Crystal, Symmetry, System, Method, Remark, Result
Cd3SnTe4, I-42m, "Al substituting for Sn, 1 in 4", PET-MAD-S 1.6 (machine-learned potential), -, substitution energy -0.71 eV
rhombohedral Pd2Se3, R-3c, "neutral Se on the Pd site (Se_Pd), periodic cell with 30 atoms", LDA, -, density of states within about 0.4 eV of the Fermi level 0.517 states/eV per atom
tetragonal FeScSi, P4/nmm, "(100) slab, t_film = 7.8 Å", r²SCAN, doubtful, density of states within about 0.2 eV of the Fermi level 0.624 states/eV per atom; spin polarisation near the Fermi level -1.14 %; largest spin moment on one atom 2.287 μB
trigonal Hf9PSe20Te9Zr6, P31m, -, r²SCAN, -, density of states within about 0.4 eV of the Fermi level 0.149 states/eV per atom